Simulation summary

Formula, Symmetry, Functional, Largest long-lived d-shell local moment in the paramagnetic state [μB], Maximum equal-time d-shell moment [μB]
CuO3S, C2/m, PBEsol+DMFT, 0.866, 0.946